Computed values

Calculations on the (010) surface of ordered TlCl0.6Br0.4 (No. 12) (8.8 Å thick film) with DFT (LDA) yield a computed lowest direct bandgap of 2.851 eV. With DFT-HSE06, we obtain for Y3Sc7 (No. 12) (remark: doubtful: it includes the strain energy of another functional's geometry) a formation energy from the elements of 0.1 eV/atom. With DFT-HSE06, we obtain for the (001) surface of lithium peroxide (LiO) (No. 62) (9.2 Å thick film) an average nearest-neighbour interatomic distance of 1.702 Å, a film thickness (nucleus to nucleus) of 7.496 Å and a closest atom–atom distance of 1.464 Å. Calculations on the (11-20) surface of Sr2AsI (R-3m) (4.6 Å film) with PBEsol+D3 yield a valence band maximum below the vacuum level of 3.3 eV.